Simulation summary

1. reaction 4 TaSi2(s) + Ta((CH3)3CN)(N(CH3)2)3(g) → Si3N4(s) + 5 SiC(s) + 5 TaC(s) + 27/2 H2(g): optB88-vdW//rev-vdW-DF2 (remark: this method missed its lab check, putting depositions too far uphill) reaction energy without zero-point or thermal corrections -8.12 eV, ΔG_rxn (200 °C, each gas at 1 bar) -17.37 eV, ΔG_rxn (300 °C, each gas at 1 bar) -18.67 eV, ΔG_rxn (400 °C, each gas at 1 bar) -20.01 eV
2. gas-phase insertion pathway from NbI5 + SiCl2 to Nb(SiCl2I)I4: PW6B95-D3(BJ)//ωB97X-D3(BJ) (remark: the same calculation in ωB97M-V missed its lab check on transition metals' reaction enthalpies; the bond is only partly broken in the product) heat of reaction ΔH at 298 K -152.9 kJ/mol